C4BiSbO6 (space group Cm) was studied in HSE06+D3, where its volume equals 13.9 Å³/atom.
orthorhombic germanium monosulfide (space group Pnma) (+4.5% [010]/[100] shear strain) was studied in r2SCAN+rVV10, where its mean distance to the nearest neighbour equals 2.423 Å, its shortest distance from S to its first shell of neighbours equals 2.423 Å and its longest distance from S to its first shell of neighbours equals 2.437 Å.